Computed values

Au(100) surface carrying 8.9 adsorbed chlorine atoms per nm², with no termination before adsorption, periodic surface cell, 1.34 nm² in area | r2SCAN+rVV10 (remark: a rebuilt layer, which a real surface needn't reach; from a provisional projection) | avg. ICOHP(Au–Au) of intact backbonds before modification (lifted surface Au bound to 4 added Cl): -0.83 eV | average back-bond ICOHP after modification (intact bonds to Au only, lifted surface Au coordinated to 4 added Cl): -0.07 eV